| formula | space group | system | theory | remark | result |
|---|---|---|---|---|---|
| gas-phase ion-pair formation e⁻ + ZrCl4(NHMe2) → ZrCl3(NHMe2)⁺ + Cl⁻ + e⁻ | - | - | B2GP-PLYP-D3(BJ)//ωB97X-D3(BJ) | not checked against measurements | thermochemical threshold energy at 0 K 7.13 eV |
| monoclinic HfO2 | P21/c, no. 14 | manganese interstitial | r2SCAN | - | Bader charge of the Mn atom (defect charge +4) 1.86 e; Bader charge of the Mn atom (defect charge +3) 1.66 e; Bader charge of the Mn atom (defect charge +2) 1.29 e; Bader charge of the Mn atom (defect charge 0) 0.70 e; Bader charge of the Mn atom (defect charge -1) 0.43 e; Bader charge of the Mn atom (defect charge -2) 0.15 e |
| gas-phase reaction SiCl(CH3)3 + Si(OH)(OSiH3)3 → Si(CH3)3(OSi(OSiH3)3) + HCl | - | second reactant: a molecular model of a lone silanol; surface modeled: silica | ωB97M-V//ωB97X-D3(BJ) | not checked against measurements | reaction enthalpy at 298 K -20.6 kJ/mol; Gibbs energy of reaction at 100 °C and 1 bar -3.1 kJ/mol; Gibbs energy of reaction at 200 °C and 1 bar 2.4 kJ/mol; Gibbs energy of reaction at 300 °C and 1 bar 8.0 kJ/mol; Gibbs energy of reaction at 400 °C and 1 bar 13.6 kJ/mol |
| α-cristobalite SiO2 cut along the (101) plane and hydroxylated to 4.9 Q³ Si–OH groups per nm² | - | etch step (*O)SiF3 + CF4(g) → *OCF3 + SiF4(g) (CF4 breaking the last Si-O back bond; once the site has reacted with 2 HF), lateral cell size: 1.63 nm² | transition-state theory on HSE06-D3(BJ)//r2SCAN+rVV10 | r2SCAN+rVV10 missed its lab check on barriers | log10 of the rate of crossing the barrier in s⁻¹ (from the gas at 1 Torr, per free site, 25 °C) -54.0; log10 of the rate of crossing the barrier in s⁻¹ (from the gas at 1 Torr, per free site, 250 °C) -30.8; log10 of the rate of crossing the barrier in s⁻¹ (from the gas at 1 Torr, per free site, 600 °C) -18.2; log10 of the rate constant of crossing the barrier in s⁻¹ (from the adsorbed state, 25 °C) -45.5 |
| heavily germanium-doped GaAs (F-43m, 1.4×10²¹ dopant atoms/cm³ on 6.25% of the arsenic sites) | - | periodic neutral impurities, r2SCAN lattice of the undoped host, spin-orbit coupling neglected | r2SCAN | the same calculation in HSE06 missed its lab check | calculated change in the band gap on doping (between the host-like band edges) -0.051 eV |
| clean (111) surface of platinum | - | reaction HfCl4 → HfCl3* + Cl* at a full inhibitor layer of 3-hexyne (bound by hexyne → C6H9* + ½ H2; 3.0 per nm²), less one molecule per cell,, 1.67 nm² periodic slab model | r2SCAN+rVV10 | - | Bader charge of the reacting Pt atom at the transition state 0.08 e; Bader charge of the reacting Hf atom at the transition state 2.29 e; Bader charge of the reacting Cl atom at the transition state -0.46 e |
| SiH4 adsorbed on the (10-10) face of β-Si3N4 carrying 4.5 × 10¹⁴ cm⁻² NH2 and 4.5 × 10¹⁴ cm⁻² NH | - | molecular adsorbate, areal density 0.76 nm⁻² | CCSD(T)-corrected RPA+rSE//r2SCAN+rVV10 | not checked against measurements | adsorption energy (negative if bound) -0.26 eV |
| the second transition state in the aqueous cleavage of the V-O bond of VO(OH)2-OVO(OH)2 (a cluster model of V2O5) by HCl | - | 3 further explicit waters, etchant at 1 mol/L, its parts already together, a path on which the metal first binds the new group; at this point: V-O breaks | ωB97M-V/SMD//B3LYP-D4 | - | V-O Wiberg bond order (bond to the leaving group) 0.07; intrinsic atomic orbital charge on the central V 1.33 e; intrinsic atomic orbital charge on the leaving O -0.77 e |
| ferroelectric LiNbO3 | R3c | In on Nb's site | r2SCAN with HSE06 band edges | the carriers may be the host's own; a charge may not be stable; a further charge may be stable | highest stable charge 4 e |
| Si(001)–SiO2 interface subjected to a biaxial compression of 1.5% | - | O atom (bonded to 2 Si at 1.61 to 1.68 Å with an angle of 131°; 3.1 Å from the defect's centre; 1.5 Å into the amorphous SiO2 from the interface) at a Si dangling bond (backed by three Si, a centre of the Pb family) (charge -1; 0.7 Å into the Si from the interface) in a stack | r2SCAN ΔSCF on HSE06 geometries | atoms' shifts narrowly missed their lab check; one small model of the interface | core-level O 1s binding-energy shift (relative to the mean line inside the amorphous SiO2 without the defect) -1.51 eV |
| gas-phase reaction Si(CH3)3(NHSi(CH3)3) + Si(NH2)4 → Si(CH3)3(NH2) + Si(CH3)3(NHSi(NH2)3) | - | second reactant: a molecular model of an amino group; surface modeled: silicon nitride | ωB97X-D3(BJ) | - | transition-state entropy at 298 K and 1 bar (relative to the separated reactants, singlet path) -229.1 J/(mol K); zero-point contribution to the transition-state enthalpy (relative to the separated reactants, singlet path) 16.3 kJ/mol |
| wurtzite AlN with Lu on 41.7% of the cation sites | - | stress-free, one quasi-random Al28Lu20N48 cell | r2SCAN | not checked against measurements | lattice constant a 3.371 Å; lattice constant c 5.157 Å |
| tetragonal P42/nmc HfO2 with Mn substituting 6.25% of the cation sites and charge-compensating vacancies on 3.12% of the O sites | - | σ = 0, single SQS configuration, Hf30Mn2O62 | LDA | not checked against measurements; the tetragonal cell is distorted, and is tetragonal only on average | shortest edge of the pseudocubic cell 5.022 Å; middle edge of the pseudocubic cell 5.036 Å; longest edge of the pseudocubic cell 5.067 Å |
| NbSi2 | P6222, no. 180 | at stoichiometry | RPBE + transition-state theory with r2SCAN vibrations | the same calculation in r2SCAN missed its lab check on diffusion in compounds; a lower path may exist | Arrhenius activation energy at 300 °C of the net-transport (not tracer) diffusivity of whole formula units (along c) 5.64 eV; log10 of the net-transport (not tracer) diffusivity of whole formula units in cm²/s at 100 °C (along c) -75.4; log10 of the net-transport (not tracer) diffusivity of whole formula units in cm²/s at 300 °C (along c) -48.9; log10 of the net-transport (not tracer) diffusivity of whole formula units in cm²/s at 400 °C (along c) -41.5 |
| one Au adatom on free-standing monolayer 1H-MoS2 with one Mo replaced by Re | - | adatom binding site, substrate supercell of 81 atoms | HSE06+rVV10 on r2SCAN+rVV10 geometries | - | highest filled level relative to the vacuum (on the atom's side) -5.06 eV; lowest empty level relative to the vacuum (on the atom's side) -4.43 eV |
| the reaction Ru(CH2CHCHCH)(CO)3* → Ru(CO)3* + CH2CHCHCH* on Ru(0001) | - | - | harmonic transition-state theory on optB88-vdW//rev-vdW-DF2 | the same calculation in rev-vdW-DF2 missed its lab check on barriers; the barrier may be far too high, as the path may not begin at the reactant's lowest pose | log10 of the forward rate constant in s⁻¹ (200 °C) 8.3; log10 of the forward rate constant in s⁻¹ (300 °C) 9.4; log10 of the forward rate constant in s⁻¹ (400 °C) 10.1; log10 of the backward rate constant in s⁻¹ (300 °C, per site at unit coverages) 8.5 |
| MgAl2 | I41/amd, no. 141 | single-crystalline, (100) top surface, I ∥ [010], specularity parameter p = 0 at all surfaces | r2SCAN + a Boltzmann size-effect model | not checked against measurements; its bulk resistivity comes from a calculation that missed its lab check | square-wire resistivity at 295 K (5 nm wide) 18.7 μΩ cm; square-wire resistivity at 295 K (10 nm wide) 12.1 μΩ cm; square-wire resistivity at 295 K (20 nm wide) 8.62 μΩ cm |
| hydroxylated α-Al2O3(0001) termination with 15.3 μ-OH/nm² | - | C atom (in C8H8O2Ru; bonded to 2 H and 2 C; one of 2 alike) of the adsorbed product of the step Ru(chd)(CO)3 → Ru(chd)(CO)2* + CO (chd = 1,3-cyclohexadiene), coverage = 0.73/nm2 | PBEsol ΔSCF on r2SCAN+rVV10 geometries | its lab check passed, but had no case like this; the product may have lower forms | core-level C 1s binding energy (from the vacuum level of the adsorbate-free surface, calibrated to one measured line) 289.28 eV |
| InGaZnO4 in the amorphous phase | - | In atom (with a share of the trapped electrons; neighbours O at 2.10, 2.18 and 2.29 Å; nearest metal Ga at 2.64 Å; 1.36 Å from the defect) at an O vacancy (charge 0; the missing O was bonded to 1 In, 1 Ga and 1 Zn; nearest metals In at 1.4 Å, Ga at 1.6 Å, Zn at 2.3 Å, Zn at 2.8 Å and Zn at 3.0 Å) | HSE06 on r2SCAN geometries | such values missed their lab check, which had only other elements; a learned potential made the glass | quadrupole coupling C_Q of ¹¹⁵In 336 MHz; field-gradient asymmetry η 0.83 |
| polar orthorhombic (Pca21) Hf0.5Zr0.5O2 with Er on 6.25% of the cation sites and compensating vacancies on 1.56% of the O sites | - | stress-free, one quasi-random Hf15Zr15Er2O63 cell, uniform polarization reversal with oxygen crossing the cation planes, through Pbcm | r2SCAN+rVV10 | not checked against measurements | switching barrier 147.4 meV per formula unit; energy of the reversed state relative to the start, with the dopants left in place 3.4 meV per formula unit; spontaneous polarization (half the charge switched along c) 66.5 μC/cm² |
| gas-phase dissociative electron attachment e⁻ + Ru(allyl)2(CO) → Ru(allyl)(CO)⁻ + allyl | - | - | B2GP-PLYP-D3(BJ)//ωB97X-D3(BJ) | not checked against measurements; a ground state's spin is unsure | thermochemical threshold energy at 0 K 1.69 eV |
| a 3-atom Rh cluster on monolayer WS2 | - | lowest form found, unreacted with the surface | PBEsol | the same calculation in r2SCAN+rVV10 missed its lab check | binding energy per atom against isolated adatoms (positive if bound) 0.61 eV; energy to detach one atom as an isolated adatom 1.05 eV; energy per atom relative to the bulk metal 2.49 eV; binding energy per atom against free atoms (positive if bound) 4.18 eV |
| isolated neutral Ne–Sc diatomic system | - | lowest electronic state found, classical scattering, repulsive part of the potential, vs. center-of-mass energy | scalar-relativistic Hartree-Fock | not checked against measurements | momentum-transfer cross section (at 100 eV) 2.62 Å²; momentum-transfer cross section (at 300 eV) 1.38 Å²; momentum-transfer cross section (at 1000 eV) 0.657 Å²; momentum-transfer cross section (at 3000 eV) 0.272 Å² |
| gas-phase reaction MoHCl3(PMe3)2 → MoCl2(PMe3)2 + HCl | - | - | transition-state theory on ωB97M(2)//PBE0-D3(BJ) | not checked against measurements; the products need a change of spin | log10 of the high-pressure rate constant in s⁻¹ (200 °C) -6.0; log10 of the high-pressure rate constant in s⁻¹ (300 °C) -2.5; log10 of the high-pressure rate constant in s⁻¹ (400 °C) -0.1 |
| phosphorus at the Σ3 (110) twist boundary in body-centered cubic molybdenum | - | area per solute atom of 0.84 nm² | r2SCAN | this method missed its lab check | segregation energy from a substitutional site in bulk Mo (negative if bound) (most stable site) -0.43 eV |
| bare TiN(100) | - | reaction MoCp2H2 → C10H11Mo* + H* (by C-H scission, with the H going to the surface's N; MoCp2H2 = bis(cyclopentadienyl)dihydridomolybdenum), 1.16 nm² cell | r2SCAN+rVV10 | this method missed its lab check on barriers; a higher saddle may lie on the way; crowded by its periodic images | transition-state energy (relative to the separated reactants) -0.90 eV |
| gaseous SnH2F | - | name: fluorodihydridotin | binary-encounter-Bethe (BEB) theory on Hartree-Fock orbitals with an ωB97M-V threshold | - | peak total electron-impact ionization cross section 5.35 Å² |
| a-InZnO (In:Zn = 2:1) | - | Zn atom (bonded to 4 O; 3.06 Å from the defect) at interstitial H (charge -1; as H on metal; nearest metals In at 1.8 Å, In at 2.1 Å, In at 2.7 Å, Zn at 3.1 Å and Zn at 3.4 Å) | r2SCAN | such values missed their lab check; a learned potential made the glass; usually not the lowest form at this charge | quadrupole coupling C_Q of ⁶⁷Zn 20.1 MHz; field-gradient asymmetry η 0.78 |
| Sr3Ge2N2 | P21/m, no. 11 | after r2SCAN structural relaxation, unit cell with b < a < c | LAK | - | mean Fermi velocity 5.52 ×10⁵ m/s |
| Si(100)-(2×1), with one H on each dimer atom | - | etch step F2(g) → F (on a further Si and a further Si) + F (on the site's own Si), with the surface's Si-Si parted (the first reaction of F2 near the Si-Ge dimer bond of (*Ge)2(*GeH)SiH; Ge in place of three of the site's Si neighbours), 1.18 nm² cell | ωB97M-V//r2SCAN+rVV10 | not checked against measurements | reaction energy (from the separated reactants to the product) -6.23 eV |
| silyl-transfer reaction SiCl4 + SiH2Cl2 → SiHCl2SiCl3 + HCl in the gas phase | - | - | ωB97X-D3(BJ) | - | Si-Si distance (new bond in the first product) 2.31 Å; Si-Si Mayer bond order (new bond in the first product) 0.90; Hirshfeld charge on the Si at the reaction site in the first product 0.25 e; H-Cl distance (new bond in the second product) 1.28 Å; H-Cl Mayer bond order (new bond in the second product) 0.99 |
| amorphous 1:3:6 indium-gallium-zinc oxide | - | Ga atom (bonded to 4 O at 1.83 to 1.89 Å), pristine structure from quench run 2 | HSE06 on r2SCAN geometries | such values missed their lab check; a learned potential made the glass | quadrupole coupling C_Q of ⁷¹Ga 13.0 MHz |